Computed values

Within PBEsol, Ga3PAsSb (Imm2) is found to have an E_form of -0.23 eV per atom. Within SCAN, Ru4Al3Sn (No. 229) is found to have a density of states within about 0.4 eV of the Fermi energy of 0.659 states/eV per atom.